Computed values

HSE06 + transition-state theory with r2SCAN prefactors gives interstitial hydrogen in amorphous InGaZnO4 (averaged across samples) (remark: a learned potential made the glass; the activation energy is too high, to judge by measurements) a lg(D / cm² s⁻¹) at 100 °C for q = +1 of -19.0, a lg(D / cm² s⁻¹) at 200 °C for q = +1 of -15.2, a lg(D / cm² s⁻¹) at 300 °C for q = +1 of -12.8 and a lg(D / cm² s⁻¹) at 400 °C for q = +1 of -11.1.